Calculated properties

compound; functional; remark; W_sep [J m⁻²]
tetragonal Ni3P (110) on tetragonal BaHI (001); r2SCAN+rVV10; this method failed a lab check: work of separation; 0.425
tetragonal Hf3Te2 (001) on cubic GaP (110); r2SCAN+rVV10; this method failed a lab check: work of separation; 0.325